First-principles data

r2SCAN+U gives Ba4CaCu2Fe4F28 [C2] a conduction-band density-of-states effective mass of 15 m0, a conduction-band effective DOS at 300 K of 1.5e+21 cm^-3, an energy separation to the next conduction band of the same spin of 0.00 eV, a valence band DOS mass of 16 m0, an effective density of states in the valence band at 300 K of 1.6e+21 cm^-3 and an energy offset ΔE to the next same-spin valence band of 0.01 eV.

DFT-r2SCAN predicts that cubic Cs2BiPaO6 [Fm-3m, No. 225] has a conduction-band density-of-states effective mass of 0.94 m0, a conduction-band effective DOS at 300 K of 2.3e+19 cm^-3, an energy separation between the two lowest conduction bands of 2.06 eV, a hole effective mass mh* of 2.5 m0, a valence band DOS mass of 12 m0 and an effective density of states in the valence band at 300 K of 9.8e+20 cm^-3.